Simulation summary

When MoCl5 adsorbed on a full inhibitor layer of 2,2,6,6-tetramethyl-3,5-heptanedione (enol) (bound by Hthd + OH* → C11H19O2* + H2O; 1.8 per nm²), less one molecule per cell, on amorphous Al₂O₃ with 7.2 OH/nm² (1.11 nm² cell) is calculated with optB88-vdW//r2SCAN+rVV10 (remark: not checked against measurements; energies may be too low, as the slab itself rearranged; one patch of a glass that a learned potential made; the slab has a lower form), the adsorption energy of the intact molecule, negative when bound is -2.21 eV. When MoOCl4 adsorbed on aminated monoclinic HfO2(001), with 3.8 bridging NH2 and 3.8 bridging OH per nm² (1.06 nm² cell) is calculated with rev-vdW-DF2//r2SCAN+rVV10 (remark: not checked against measurements; the slab has a lower form), the adsorption energy of the intact molecule, negative when bound is -0.96 eV. When H2 adsorbed on β-Si3N4(0001) with 6.0 OH and 6.0 NH per nm², carrying the product of O-H* + RuCp2 → O-Ru(C5H5)* + CpH (1.50 nm² cell) is calculated with optB88-vdW//r2SCAN+rVV10 (remark: not checked against measurements; the slab has a lower form), the adsorption energy of the intact molecule, negative when bound is -0.45 eV. When (1-ethyl-1,4-cyclohexadiene)(ethylbenzene)ruthenium adsorbed on amorphous SiO2 with 4.1 Si-CH3 per nm² (1.45 nm² cell) is calculated with r2SCAN+rVV10 (remark: not checked against measurements; one patch of a glass that a learned potential made; the slab may have a lower form), the adsorption energy of the intact molecule, negative when bound is -0.73 eV. We ran optB88-vdW//r2SCAN+rVV10 on tetraisopropoxohafnium adsorbed on Co(0001) (clean surface) (1.47 nm² cell) (remark: not checked against measurements) and found that its adsorption energy of the intact molecule, negative when bound is -2.24 eV. We ran r2SCAN+rVV10 on MoO2Cl2 adsorbed on a full inhibitor layer of methanesulfonic acid (bound by MeSO3H → CH3SO3* + ½ H2; 5.6 per nm²), less one molecule per cell, on TiN(100) (clean surface) (1.78 nm² cell) (remark: not checked against measurements; its electronic state is in doubt) and found that its adsorption energy of the intact molecule, negative when bound is -1.89 eV. We ran RPBE//r2SCAN+rVV10 on (2,4-dimethylpentadienyl)(ethylcyclopentadienyl)ruthenium adsorbed on Pt(111) (clean surface) (1.07 nm² cell) (remark: not checked against measurements; its electronic state is in doubt; the adsorbed molecule has a nearly broken bond) and found that its adsorption energy of the intact molecule, negative when bound is 0.62 eV. When H2O adsorbed on a full inhibitor layer of butanethiol (bound by BuSH + OH* → C4H9S* + H2O; 5.7 per nm²) on wz-CoO(0001) with 5.7 bridging OH nm⁻², as a model of the native oxide on cobalt (1.40 nm² cell) is calculated with rev-vdW-DF2//r2SCAN+rVV10 (remark: r2SCAN+rVV10 missed its lab check on layers' densities and losses; includes a rearrangement of the surface; this method nearly closes the oxide's gap), the adsorption energy of the intact molecule, negative when bound is 0.15 eV. We ran HSE06-D3(BJ)//r2SCAN+rVV10 on bis(acetylacetonato)dioxomolybdenum adsorbed on Si(100)-(2×1), with one H on each dimer atom (2.36 nm² cell) (remark: not checked against measurements) and found that its adsorption energy of the intact molecule, negative when bound is -1.02 eV. When tetrakis(tert-butoxo)hafnium adsorbed on a full inhibitor layer of butanethiol (bound by BuSH → C4H9S* + ½ H2; 6.1 per nm²), less one molecule per cell, on W(110) (clean surface) (1.48 nm² cell) is calculated with r2SCAN+rVV10 (remark: not checked against measurements; the reference layer relaxed to a lower form), the adsorption energy of the intact molecule, negative when bound is -0.94 eV. We ran optB88-vdW//r2SCAN+rVV10 on H2 adsorbed on amorphous Ta₂O₅ with 4.7 OH per nm² after the reaction O-H* + Ru(EtCp)(NC4H4) → O-Ru(EtCp)* + pyrrole (1.27 nm² cell) (remark: not checked against measurements; one patch of a glass that a learned potential made; the slab has a lower form) and found that its adsorption energy of the intact molecule, negative when bound is -0.30 eV. When HfCl4 adsorbed on a full inhibitor layer of aniline (bound by aniline → C6H6N* + ½ H2; 3.9 per nm²) on bare cubic TaN(100), distorted (1.54 nm² cell) is calculated with rev-vdW-DF2//r2SCAN+rVV10 (remark: not checked against measurements; its electronic state is in doubt; the ideal slab's distortion is peculiar to this cell), the adsorption energy of the intact molecule, negative when bound is -0.36 eV. When MoCl5 adsorbed on a full inhibitor layer of butanethiol (bound by BuSH → C4H9S* + ½ H2; 6.5 per nm²), less one molecule per cell, on bare NiAl(110) (0.92 nm² cell) is calculated with rev-vdW-DF2//r2SCAN+rVV10 (remark: not checked against measurements; the adsorbed precursor is ionized, so this holds only at about one per cell; the reference layer relaxed to a lower form), the adsorption energy of the intact molecule, negative when bound is -1.32 eV. When H2 adsorbed on a full inhibitor layer of CF3COOH (bound by CF3COOH → C2O2F3* + ½ H2; 6.3 per nm²) on Ru(0001) (clean surface) (1.57 nm² cell) is calculated with r2SCAN+rVV10 (remark: this method missed its lab check on layers' densities and losses), the adsorption energy of the intact molecule, negative when bound is -0.63 eV. We ran RPBE//r2SCAN+rVV10 on H2 adsorbed on a full inhibitor layer of isopropanol (bound by iPrOH → C3H7O* + ½ H2; 3.4 per nm²) on Cu(111) (clean surface) (1.48 nm² cell) (remark: r2SCAN+rVV10 missed its lab check on layers' densities and losses) and found that its adsorption energy of the intact molecule, negative when bound is 0.14 eV. When H2 adsorbed on a full inhibitor layer of trimethoxy(propyl)silane (bound by Si(nPr)(OMe)3 → SiC5H13O2* + CH3O*; 1.3 per nm²) on clean C54-TiSi₂(001) surface (1.57 nm² cell) is calculated with rev-vdW-DF2//r2SCAN+rVV10 (remark: r2SCAN+rVV10 missed its lab check on layers' densities and losses; the slab has a lower form), the adsorption energy of the intact molecule, negative when bound is -0.35 eV. We ran r2SCAN+rVV10 on tricarbonyl(trimethylenemethane)ruthenium adsorbed on a full inhibitor layer of (dimethylamino)trimethylsilane (bound by SiMe3(NMe2) + H* → SiC3H9* + C2H7N; 2.8 per nm²), less one molecule per cell, on wurtzite-phase ZnO(0001) hydroxylated to a coverage of 5.6 bridge-bonded OH per nm² (1.44 nm² cell) (remark: not checked against measurements; the polar slab has an unscreened field) and found that its adsorption energy of the intact molecule, negative when bound is -0.86 eV. We ran HSE06-D3(BJ)//r2SCAN+rVV10 on tetrakis(ethylmethylamido)hafnium adsorbed on 4H-SiC(0001), with one H on each top Si atom (1.56 nm² cell) (remark: not checked against measurements; on the hexagonally stacked one of this polytype's two terraces) and found that its adsorption energy of the intact molecule, negative when bound is -0.85 eV. We ran r2SCAN+rVV10 on triisobutylaluminium adsorbed on a full inhibitor layer of butanethiol (bound by BuSH → C4H9S* + ½ H2; 5.9 per nm²), less one molecule per cell, on Mo(110) (clean surface) (1.54 nm² cell) (remark: not checked against measurements) and found that its adsorption energy of the intact molecule, negative when bound is -0.65 eV. When tetrakis(dimethylamido)hafnium adsorbed on hexagonal La₂O₃(0001) surface with a hydroxyl density of 10.0 OH/nm² (1.20 nm² cell) is calculated with r2SCAN+rVV10 (remark: not checked against measurements; includes a rearrangement of the surface; the slab has a lower form; the surface has many forms, and lower ones may exist), the adsorption energy of the intact molecule, negative when bound is -2.03 eV. When bis(ethylcyclopentadienyl)ruthenium adsorbed on a full inhibitor layer of 3-hexyne (bound by hexyne + H* → C6H11*; 2.7 per nm²), less one molecule per cell, on amorphous WO₃ with an OH density of 4.1 nm⁻², as a model of native W oxide (1.46 nm² cell) is calculated with optB88-vdW//r2SCAN+rVV10 (remark: not checked against measurements; one patch of a glass that a learned potential made), the adsorption energy of the intact molecule, negative when bound is -1.25 eV. When H2 adsorbed on a full inhibitor layer of butylphosphonic acid (bound by BuPO3H2 + OH* → PC4H10O3* + H2O; 3.4 per nm²) on amorphous MoO₃, OH coverage 4.1 nm⁻² (native MoOx model) (1.46 nm² cell) is calculated with ωB97M-V//r2SCAN+rVV10 (remark: r2SCAN+rVV10 missed its lab check on layers' densities and losses; one patch of a glass that a learned potential made; the reference surface relaxed to a lower form), the adsorption energy of the intact molecule, negative when bound is -0.09 eV.